Within r²SCAN, Ti10CrBi4Sb (space group I422) is found to have a rigidity modulus of 55.9 GPa, a modulus of elasticity in tension of 142 GPa, a transverse contraction ratio of 0.27, a calculated density of 8.10 g/cm3, a B of 103 GPa and a universal anisotropy factor AU of 0.29.

Within r²SCAN, CuNiSbS3 (space group P2_12_12_1, no. 19) is found to have a rigidity modulus of 26.6 GPa, a modulus of elasticity in tension of 68.9 GPa, a transverse contraction ratio of 0.29, a calculated density of 5.02 g/cm3, a B of 53.9 GPa and a universal anisotropy factor AU of 0.44. Experimentally, it has a density of 4.966 g/cm³ (lapieite, calculated from X-ray cell).

La2ZrO5 (space group Pnma, no. 62) was studied in r²SCAN, where its rigidity modulus equals 62.0 GPa, its modulus of elasticity in tension equals 163 GPa, its transverse contraction ratio equals 0.31, its calculated density equals 5.95 g/cm3, its B equals 142 GPa and its universal anisotropy factor AU equals 0.12.

RbSb (space group P2_1/c, no. 14) was studied in r2SCAN+rVV10, where its rigidity modulus equals 6.6 GPa, its modulus of elasticity in tension equals 17.5 GPa, its transverse contraction ratio equals 0.32, its calculated density equals 4.16 g/cm3, its B equals 16.2 GPa and its universal anisotropy factor AU equals 1.7. In experiments on RbSb (P212121), the density is 4.08 g/cm³ (X-ray).